DFT (r2SCAN) predicts that the (010) facet of HgCu₂GeSTe₃ [Cm] (thickness t = 4.2 Å) has an electron affinity of 4.47 eV.
rev-vdW-DF2 gives the (001) facet of SnMgSi₂O₆ [C2/c] (thickness t = 10.3 Å) an electron affinity of 3.04 eV.
DFT-LDA gives the (112̄0) facet of thallium hexafluorogermanate [P3̄m1] (thickness t = 8.7 Å) an electron affinity of 3.27 eV.
r²SCAN+D3(BJ)-ATM predicts that the (100) facet of AuNa₃O₂ [P4₂/mnm] (thickness t = 9.7 Å) has an electron affinity of 1.89 eV.
r²SCAN+SOC gives the (11-20) surface of Li2BaCaP2 [P-3m1] (8.8 Å film) an electron affinity of 1.83 eV.
TASK gives the (100) facet of RbCl₂ [I4/mmm] (thickness t = 6.7 Å) an electron affinity of 3.22 eV.
optB86b-vdW predicts that a (001) film of Na2TiO3 (about 8 Å thick, with K for the outermost Na) has an electron affinity of 1.47 eV.
HSE12s gives the (10-10) surface of NaTl2CrCl6 [P-3m1] (6.0 Å film) an electron affinity of 3.41 eV.
r²SCAN+SOC predicts that the (110) surface of Pb5S3Se2 [C2/m] (8.0 Å film) has an electron affinity of 3.88 eV.
hybrid DFT (HSE06) gives the (010) facet of BiCaO₂Cl [P2₁/m] (thickness t = 8.2 Å) an electron affinity of 2.20 eV.
LAK gives a neutral Ge vacancy defect (3-fold site) in a sheet of Ge₂O₃ (30-atom supercell) an electron affinity of 2.21 eV.
DFT (r2SCAN) predicts that a neutral Zr vacancy defect (site 2 of 2) in a sheet of Zr₂HfS₃Se₃ (27-atom supercell) (remark: doubtful) has an electron affinity of 4.89 eV.
hybrid DFT (HSE06) gives the (101) facet of silver cadmium iodide [I4̄2m] (thickness t = 5.7 Å) an electron affinity of 3.15 eV.
DFT (r2SCAN) predicts that the (100) surface of Si3Ge2Sn [I-4m2] (8.0 Å film, hydrogen-capped) has an electron affinity of 3.48 eV.
mBEEF predicts that the (010) surface of Cd5SSe2Te2 [Cm] (6.6 Å film) has an electron affinity of 3.99 eV.
r²SCAN+rVV10 gives the (110) facet of gallium niobate [I4₁md] (thickness t = 4.6 Å) an electron affinity of 4.26 eV.
hybrid DFT (HSE06) gives the (100) facet of Ga₄GeSb₂Te [I4̄2m] (thickness t = 15.1 Å) an electron affinity of 3.75 eV.
r²SCAN+D3(BJ) predicts that the (010) facet of Cd₃S₂Se [Fdd2] (thickness t = 18.8 Å) has an electron affinity of 4.50 eV.
DFT-LDA gives the (010) facet of InBi₃S₆ [P2₁/m] (thickness t = 6.0 Å) an electron affinity of 4.48 eV.
DFT-LDA gives the (001) surface of CaMgF4 [C2/c] (7.8 Å film) an electron affinity of 1.97 eV.
HLE16 gives a (100)-oriented film of NiRb₂H₄ (slab thickness of about 9 Å, indexed in the ordered cell, H atoms nearest the surface replaced with F) an electron affinity of 3.70 eV.
optB86b-vdW gives the (100) surface of Li2HgSiSe4 [I-42m] (14.3 Å film) an electron affinity of 4.33 eV.
HISS+SOC gives the (100) surface of Sb2OS2 [Cmc21] (3.9 Å film) (remark: doubtful: the cells may differ in a second way, such as a distortion that only some of them made, so their differences needn't come from the stated change) an electron affinity of 3.93 eV.
hybrid DFT (HSE06) gives a (101̄0)-oriented film of gallium fluoride (approximately 7 Å thick, with Br on the outermost F sites) an electron affinity of 3.71 eV.
hybrid DFT (HSE06) predicts that the (10-10) surface of NiAs-type BaO [P63/mmc] (6.5 Å film) has an electron affinity of 0.68 eV. Measurements on BaO (Fm-3m) find an electron affinity of 1.3 eV.
DFT (PBEsol) gives the (010) facet of Sn₂PbK₂Se₄ [C2/m] (thickness t = 8.3 Å) an electron affinity of 2.73 eV.
DFT (PBEsol) predicts that the (100) facet of Zn₃BeS₄ [I4̄2m] (thickness t = 13.1 Å) has an electron affinity of 5.01 eV.
DFT-LDA predicts that the (001) facet of PbTe₂ [Pa3̄] (thickness t = 7.6 Å) has an electron affinity of 3.85 eV.
HISS predicts that the (11-20) surface of SrPdF6 [R-3m] (10.9 Å film) has an electron affinity of 6.18 eV.
DFT (PBEsol) predicts that the (110) facet of zircon-type holmium orthovanadate (thickness t = 5.0 Å) has an electron affinity of 5.91 eV.
DFT-LDA gives the (100) facet of ordered Cd₀.₄Zn₀.₆S₀.₈Se₀.₂ [Imm2] (thickness t = 7.9 Å) an electron affinity of 4.22 eV.
hybrid DFT (HSE06) predicts that the (100) facet of cotunnite lead(II) chloride [Pnma] (thickness t = 7.7 Å) has an electron affinity of 2.78 eV.